Crystal	Case	Functional	Remark	Mean ΔE_rxn from zero up to this coverage [eV]
Cl-substituted a-Al2O3 (initially bare, 5.4 O nm⁻² replaced, 2 Cl for each)	reaction O(surface) + Cl2(g) → 2 Cl(surface) + 1/2 O2(g), 1.11 nm² cell	rev-vdW-DF2//r²SCAN+rVV10	not checked against measurements; a rebuilt layer, which a real surface needn't reach; one patch of a glass that a learned potential made	-0.11